amorphous InGaZnO4, O atom (bonded to 1 In, 1 Ga and 1 Zn; 3.19 Å from the defect) at interstitial H (charge -1; as a hydroxyl; nearest metals Ga at 2.4 Å, Zn at 2.7 Å, In at 2.7 Å, Ga at 2.9 Å and Ga at 3.0 Å) / DFT (r2SCAN) (remark: such values missed their lab check; a learned potential made the glass; metals trap two of the electrons, and in HSE06 such forms are almost never as stable as charge +1; includes a lasting rearrangement of the glass; the sign means little, as η is near 1) / quadrupole coupling C_Q of ¹⁷O: 4.37 MHz / field-gradient asymmetry η: 0.95